| Crystal | Space group | Theory | Average part of the total spin magnetisation attributed to each Gd site [μ_B] | Average part of the total spin magnetisation attributed to each Mn site [μ_B] |
|---|---|---|---|---|
| tetragonal BaGd2Mn2O7 | #136 | r²SCAN | 6.98 | 3.92 |